SiO2: α-quartz with 1 C, 2 O and 1 H added, and 1 Si removed, in charge state +1, structure 8617d0; PBEsol; energy difference ΔE with respect to the starting configuration -1.13 eV
SiC: 4H-SiC with 2 Al, 1 C and 1 N added, and 2 Si removed, in charge state −2, structure 60666f; PBEsol; energy difference ΔE with respect to the starting configuration 0.49 eV
Si: silicon with 1 As, 1 F and 2 H added, and 2 Si removed, structure 2be13a; PBEsol; energy difference ΔE with respect to the starting configuration -1.46 eV
AlN: AlN with 1 Ge added, and 1 Al and 2 N removed, in charge state −1, structure fec0ef; DFT-r2SCAN; energy difference ΔE with respect to the starting configuration -1.07 eV
GaN: the GaN(10−10) surface with 2 O and 1 H added, and 1 N removed, structure 38a25d; PBEsol; energy difference ΔE with respect to the starting configuration -0.65 eV
ZrO2: monoclinic ZrO2 with 2 Cl and 1 F added, and 2 O removed, in charge state +1, structure e663b3; PBEsol; energy difference ΔE with respect to the starting configuration 0.32 eV
InAs: InAs with 4 As added, in charge state +1, structure ac64e7; PBEsol; energy difference ΔE with respect to the starting configuration -0.19 eV
HfO2: monoclinic HfO2 with 1 Ag, 1 F and 1 H added, in charge state +2, structure 458628; PBEsol; energy difference ΔE with respect to the starting configuration -1.19 eV